First-principles data

Q: What does SevenNet-l3i5 (machine-learned potential) give for TiSn3S4Se4 (C2/m, #12) (+3% isotropic strain within the (010) plane)?
A: The ΔE vs. the undeformed cell is 7.779 meV per atom and the avg. in-plane stress (+ = tension) is 1.579 GPa.

Task: estimate the PBE+U result for SrCoNiF7 (C2, #5).
Answer: V/N 12.8 Å3/atom